Calculated properties

interstitial H in amorphous InGaZnO4 (cooling rate of 270 × 10¹² K/s), 168-atom supercell, sample 6, EF at the CBM, referenced to ½H2 by r²SCAN (remark: a learned potential made the glass; not checked against measurements; includes a lasting rearrangement of the glass) → formation energy at the energetically preferred site for a hydroxyl beside a pair of trapped electrons, net charge -1 -0.11 eV